Computed values

O at the Σ19 (331)[1-10] symmetric tilt grain boundary in fcc Cu, substituting for Cu 0.2 Å from the boundary plane, one solute atom per 1.11 nm²
functional: r2SCAN meta-GGA
remark: this method missed its lab check; the solute relaxes over 1 Å off that site
segregation energy from an interstitial site in bulk Cu (negative if bound): -0.50 eV

BaPdAs in P-6m2, #187, r2SCAN-optimized geometry
functional: r2SCAN+SOC
remark: without dispersion, so weakly bound layers or chains may lie too far apart
product ρλ of resistivity and mean free path (constant mean free path, along a): 12.9 ×10⁻¹⁶ Ω m²
product ρλ of resistivity and mean free path (constant mean free path, along c): 110 ×10⁻¹⁶ Ω m²
product ρλ of resistivity and mean free path (constant mean free path, from the conductivity's mean over directions): 18.3 ×10⁻¹⁶ Ω m²

amorphous multicomponent oxide with In, Ga and Zn cations in a mole ratio of 3:2:1, In atom (with a share of the trapped electrons; neighbours O at 2.16, 2.18, 2.21 and 2.37 Å; nearest metal In at 2.92 Å; 2.87 Å from the defect) at interstitial H (charge -1; as a hydroxyl; nearest metals Ga at 2.4 Å, In at 2.8 Å, In at 2.9 Å, In at 3.1 Å and Ga at 3.1 Å)
functional: r2SCAN meta-GGA
remark: a learned potential made the glass; metals trap two of the electrons, and in HSE06 such forms are almost never as stable as charge +1; includes a lasting rearrangement of the glass
gain of s electrons in the atom's sphere (relative to the same atom without the defect): 0.12

Se on Sn's site in free-standing monolayer SnSe (puckered)
functional: dielectric-dependent range-separated hybrid r2SCAN
most stable charge with Fermi level in mid gap: -2 e
highest stable charge: 2 e
lowest stable charge: -2 e

diamond cubic Si in Fd-3m, Ni on Si's site, net spin 1 μB at charge +1 and 0 μB at charge 0
functional: DD-r2SCAN
remark: the spin is unsure
mass-weighted displacement ΔQ between the charge states (+1/0): 2.24 amu^½ Å
largest displacement of an atom between the charge states (+1/0): 0.15 Å

GaN in P63mc, wurtzite structure, under a constant hydrostatic tension of 2 GPa, in shear on (0001) along [1-100], other stresses relaxed, stress and strain counted from the hydrostatic state
functional: r2SCAN meta-GGA
distance between the Ga-N neighbours that the load stretches most (at 17.5% shear strain): 1.990 Å
distance between the Ga-N neighbours that the load stretches most (at 21% shear strain): 2.005 Å
distance between the Ga-N neighbours that the load stretches most (at 24.5% shear strain): 2.023 Å
distance between the Ga-N neighbours that the load stretches most (at 28% shear strain): 2.044 Å
distance between the Ga-N neighbours that the load stretches most (at 31.5% shear strain): 2.074 Å
distance between the Ga-N neighbours that the load stretches most (at 33.4% shear strain): 2.103 Å

N dopant at the O site of amorphous In-Ga-O with cation ratio In:Ga = 1:2, O site, pre-defect bonds 1.89/2.10 Å to Ga and 2.21/2.24 Å to In, E_F = E_C, vs. ½N2 and ½O2
functional: r2SCAN meta-GGA
remark: a learned potential made the glass; not checked against measurements, and a related check on crystals missed; a single hole may be bound too weakly; one site in one model
formation energy (charge 0): 4.55 eV

gas-phase reaction CrO2Cl2 + H2O → CrO2Cl(OH) + HCl
functional: CCSD(T)//PBE0-D3(BJ)
remark: not checked against measurements; the program warned about an electronic state; the barrier from the reactants' complex may be much higher
activation enthalpy at 298 K (one step, from separated reactants): 75.7 kJ/mol

monoclinic HfO2 in P21/c, #14, Au_i, most stable configuration of each charge state
functional: DD-r2SCAN
remark: not checked against measurements
transition level above valence band (+3/+1): 2.55 eV
pressure coefficient of the transition level's height above the valence band (+3/+1): -6 meV/GPa
pressure coefficient of the transition level's depth below the conduction band (+3/+1): 13 meV/GPa

a vacancy of Zr in free-standing monolayer 1T-ZrS2
functional: HSE06 hybrid DFT
remark: such values missed their lab check
transition level above valence band (+2/0): 0.47 eV
transition level below conduction band (+2/0): 1.58 eV
transition level relative to the vacuum level (+2/0): -6.64 eV
transition level above valence band (0/-2): 1.64 eV
transition level below conduction band (0/-2): 0.42 eV
transition level relative to the vacuum level (0/-2): -5.47 eV

MoI* + H* → Mo* + HI* on an Si-terminated Mo3Si(110) slab
functional: rev-vdW-DF2
remark: this method missed its lab check; probably too high; no saddle, and the path may rise further
energy of the proposed path's top above the separately adsorbed reactants: 1.89 eV

clean Ru(0001), reaction Hf(NMe2)4 → Hf(NMe2)3* + NMe2* (Hf(NMe2)4 = tetrakis(dimethylamido)hafnium) at a full inhibitor layer of butanal (bound by butanal → C4H7O* + ½ H2; 3.8 per nm²), less one molecule per cell,, surface cell area 1.57 nm²
functional: optB88-vdW//r2SCAN+rVV10
remark: not checked against measurements; the inhibitors move aside, over an unknown barrier
reaction energy (from the separated reactants to the adsorbed products): -1.78 eV

anatase TiO2 in I41/amd, #141, Ar_i
functional: HSE06 hybrid DFT
remark: the carriers may be the host's own; a lower state may be missing; the guest may have taken a host atom's site; this method missed its lab check
highest stable charge: 2 e

the gas-phase reaction Al(iPr-amd)I2 → Al(CH3CH(CH3)NC(CH3)NCHCH3)I2 + CH3, iPr-amd: N,N'-diisopropylacetamidinate
functional: r2SCAN-D4//PBE0-D3(BJ)
remark: not checked against measurements
reaction enthalpy at 298 K: 286.4 kJ/mol

gaseous OsO3, name: osmium trioxide
functional: ωB97X-D3(BJ)
Hirshfeld charge on the Os atom: 0.70 e
Hirshfeld charge on each O atom: -0.23 e

reaction Ta(NH3)Cp(CO)* → Ta(NH2)Cp(CO)* + H* on N-terminated ε-TaN(10-11)
functional: rev-vdW-DF2
remark: this method puts whole depositions too far uphill
reaction energy (each species adsorbed separately): -1.50 eV

low-density non-crystalline InGaZnO4 (mass density 4.75 g/cm³), O atom (bonded to 2 Ga and 2 Zn; to 1 In, 2 Ga and 1 Zn without the defect; 3.28 Å from the defect) at interstitial H (charge -1; as H on metal; nearest metals In at 1.8 Å, Ga at 2.7 Å, Zn at 2.8 Å, Ga at 3.1 Å and In at 3.3 Å)
functional: r2SCAN meta-GGA
remark: not checked against measurements; a learned potential made the glass; usually not the lowest form at this charge; without the cell's charged background, about 0.2 eV higher per unit of positive charge; with the core hole its sign may differ
initial-state O 1s binding-energy shift (relative to its element's mean in the defect-free film): 0.49 eV
initial-state O 1s binding-energy shift (relative to the same atom without the defect): -0.15 eV

rhombohedral BaTiO3, F_O
functional: HSE06 hybrid DFT
remark: a further charge may be stable; this method missed its lab check
highest stable charge: 1 e
lowest stable charge: 0.00 e

Br/Al(110) with 1.1 Br atoms nm⁻² adsorbed on the originally clean surface, removal of one surface atom as AlBr(g), 0.90 nm² supercell
functional: RPBE//r2SCAN+rVV10
remark: not checked against measurements; an upper bound
removal energy (at the easiest site found, with any ligands taken from the surface): 1.76 eV

hydroxyl-terminated α-Al2O3(0001) at a bridging OH coverage of 15.3 nm⁻², C atom (in C2H6Ga; bonded to 3 H and Ga; one of 2 alike) of the adsorbed product of the step O-H* + GaMe3 → O-GaMe2* + CH4, coverage = 0.73/nm2
functional: r2SCAN ΔSCF on r2SCAN+rVV10 geometries
remark: its lab check passed, but had no case like this; the product may have lower forms
core-level C 1s binding energy (from the vacuum level of the adsorbate-free surface, calibrated to one measured line): 288.22 eV

free-standing (011) slab of polar orthorhombic (Pca21) ZrO2 with 8 cation layers, bulk polarization along c, N in place of O on the positive termination and H⁺ bound to the negative one, 1 of each per 38 Å² cell
functional: r2SCAN+rVV10
remark: not checked against measurements
surface stress along the cell's 5.27 Å edge (positive if tensile): -0.32 N/m
surface stress perpendicular to the cell's 5.27 Å edge (positive if tensile): 4.02 N/m
magnitude of the shear surface stress along the cell's 5.27 Å edge: 0.09 N/m

low-cristobalite SiO2 (101) facet terminated by single silanols at 4.9/nm², C atom (in a molecule with no bond to the surface; bonded to O and 2 C) of intact adsorbed acetone, coverage = 0.61/nm2
functional: r2SCAN+rVV10
bond length C-O: 1.23 Å
bond length C-C: 1.49 Å
height above the adsorbate-free surface's top heavy atom: 1.3 Å

aqueous oxidation of the Si-H bond of Si(NH2)3-H (a cluster model of hydrogen-rich nitride or polysilazane) by HO2⁻, 1 M etchant, +3 explicit H2O, multi-step oxidation
functional: r2SCAN-D4/SMD//B3LYP-D4
remark: this method missed its lab check
Gibbs energy barrier at 25 °C (largest rise from the reactants or any minimum reached first): 45.2 kJ/mol
log10 of the Eyring rate per bond in s⁻¹ (25 °C, 1 mol/L of etchant): 4.9

C in Fd-3m, #227, V_C, charge +1, spin 1/2, about C2v symmetry, nucleus: C with 4 C at 1.54 to 1.56 Å, 2.42 Å from the atom with the most spin, mean of 4 alike
functional: HSE06 hybrid DFT
isotropic ¹³C hyperfine coupling a: 24.7 MHz
axial ¹³C hyperfine coupling b (A∥ = a + 2b): 3.76 MHz
net spin on the atom (in its Voronoi cell): 0.029 electrons
net s spin on the atom (in its PAW sphere): 0.004 electrons
net p spin on the atom (in its PAW sphere): 0.018 electrons

the gas-phase dissociative electron attachment e⁻ + AlCl(NiPr2) → Al(NiPr2) + Cl⁻
functional: ωB97M-V//ωB97X-D3(BJ)
remark: not checked against measurements
thermochemical threshold energy at 0 K: -0.40 eV

the reaction cyclo[C(CH2)CHCHCHCHCH]* → cyclo[C(CH)CHCHCHCHCH]* + H* on Mo(110)
functional: harmonic transition-state theory on rev-vdW-DF2
remark: this method missed its lab check on barriers
log10 of the forward rate constant in s⁻¹ (200 °C): 6.1
log10 of the forward rate constant in s⁻¹ (300 °C): 7.3
log10 of the forward rate constant in s⁻¹ (400 °C): 8.2
log10 of the backward rate constant in s⁻¹ (300 °C, per site at unit coverages): 5.4

conversion of adsorbed C2H4 and adsorbed oxygen into adsorbed CH2CH and adsorbed OH on Rh(111)
functional: harmonic transition-state theory on r2SCAN+rVV10//rev-vdW-DF2
remark: the same calculation in rev-vdW-DF2 missed its lab check on barriers; the slab's lower magnetic state isn't used
log10 of the forward rate constant in s⁻¹ (200 °C, per site at unit coverages): -0.6
log10 of the forward rate constant in s⁻¹ (300 °C, per site at unit coverages): 1.7
log10 of the forward rate constant in s⁻¹ (400 °C, per site at unit coverages): 3.3
log10 of the backward rate constant in s⁻¹ (300 °C, per site at unit coverages): 2.4

the reaction Al(CH3)(Cp)* → Al(Cp)* + CH3* on Al/Sc-terminated Al3Sc(111)
functional: rev-vdW-DF2
Al-C distance in the transition state (breaking bond): 2.44 Å
magnitude of the transition state's imaginary frequency (rigid slab): 153 cm-1
net Bader charge on the adsorbate in the transition state: -0.80 e
zero-point correction to the forward barrier: -0.01 eV

aqueous oxidation of the Si-H bond of Si(OSiH3)3-H (a cluster model of silicon's native oxide) by H2O2 with H3O⁺, 3 further explicit waters, etchant at 1 mol/L, its parts already together, a second alternative to the lowest path found, multistep oxidation
functional: ωB97M-V/SMD//B3LYP-D4
remark: this method missed its lab check
Gibbs energy barrier at 25 °C (largest rise from the reactants or any minimum reached first): 140.2 kJ/mol

p(2×2) asymmetric-dimer structure of clean Si0.5Ge0.5(100), (tert-butyl)phosphine adsorbed, surface cell area 1.22 nm²
functional: r2SCAN+rVV10
remark: one random arrangement of the alloy
shortest distance from the molecule's P to the surface's Si: 2.29 Å

3C-SiC, Al_C, 1 × 10^20 defects per cm^3, each with charge +1 and 2 unpaired electrons, no phonon scattering by free carriers
functional: HSE06 (partly with r2SCAN force constants) + T-matrix and Boltzmann transport
remark: the same calculation in r2SCAN missed its lab check on dopants that give free carriers; the defect's scattering is probably a little low; leaves out scattering by the defect's spin or reorientation; may not be converged in the phonon mesh; rough, as its electronic state depends on the k-points
lattice thermal conductivity at 300 K (with only the defect's force-constant change): 201 W/(m K)

In_Ni defect 0.3 Å beneath the Ni/Si-terminated (111) surface of NiSi, b < a < c setting, In relaxes off-site
functional: BEEF-vdW on rescaled rev-vdW-DF2 geometries
remark: the same calculation in rev-vdW-DF2 missed its lab check on pure metals; metastable, as the impurity lies lower away from the site
substitution energy (In taken from gaseous InH3 minus 3/2 H2, Ni returned to ferromagnetic solid Ni): -1.18 eV